Computed values

rev-vdW-DF2 run on MgCd2SnSe4 (Imm2) finished: formation energy = -0.36 eV/atom
rVV10 run on 1T-NbTe2 (P-3m1), -0.8% uniaxial strain along [11-20] finished: theoretical band gap = 0.00 eV [experimental value: unstrained NbTe2 (phase not stated): band gap = 0 eV (metallic, no gap)]
PET-MAD-S 1.6 (machine-learned potential) run on Al1 C2 Hf4 Se1 (#187), +0.75% biaxial strain in the (0001) plane finished: volume = 16.3 Å³/atom
HSE06 run on ordered Si0.5Ge0.5 (#164) finished: lattice constant a = 3.915 Å, lattice constant c = 12.84 Å, density = 3.924 g/cm³, mean distance to the nearest neighbour = 2.384 Å
HSE12s run on ordered Mg0.25Cd0.75O (#47), +3% biaxial strain in the (001) plane, other dimensions held finished: theoretical band gap = 1.47 eV
SCAN run on Ca1 N6 (#70), -3.6% biaxial strain in the (100) plane (remark: doubtful) finished: hole mass (harmonic mean over directions) = 3.535 m_e
WC run on Ca2 Mn1 N3 (#2) (remark: doubtful: it includes the strain energy of another functional's geometry) finished: formation energy = -1.21 eV/atom
LDA run on Cu1 Hf1 Ir2 (#123) finished: density of states within about 0.2 eV of the Fermi level = 0.758 states/eV per atom, mean Fermi velocity = 3.337 10⁵ m/s